Simulation summary

## HfZrO4 in Pc, Mg on Hf's site next to Si on Hf's site, polar orthorhombic phase, Hf and Zr in alternate (001) planes, charge -1, spin 1/2, about C1 symmetry, nucleus: Hf with 7 O at 2.04 to 2.20 Å, 2.04 Å from the atom with the most spin
r2SCAN on HSE06 geometries results
remark: this charge is never the stable one
spin density integrated over the atom's Voronoi cell: -0.017 electrons

## silicon-I, In-Au pair (In_Si–Au_Si), charge -1, spin 1/2, about Cs symmetry, nucleus: Si with 3 Si at 2.32 to 2.35 Å and 1 Au at 2.35 Å, 4.13 Å from the atom with the most spin
PBEsol on HSE06 geometries results
spin density integrated over the atom's Voronoi cell: 0.015 electrons

## baddeleyite-type hafnium oxide, Nb-In pair (Nb_Hf–In_Hf), charge -1, spin 1/2, about C1 symmetry, nucleus: Hf with 7 O at 2.05 to 2.25 Å, 3.4 Å from the atom with the most spin
r2SCAN on HSE06 geometries results
spin density integrated over the atom's Voronoi cell: 0.009 electrons

## m-zirconia, substitutional Ir impurity at the Zr site (Ir_Zr), charge +2, spin 3/2, about C1 symmetry, nucleus: Ir with 6 O at 1.87 to 2.01 Å, part of the defect and with the most spin
DD-PBE0 on HSE06 geometries results
spin density integrated over the atom's Voronoi cell: 1.607 electrons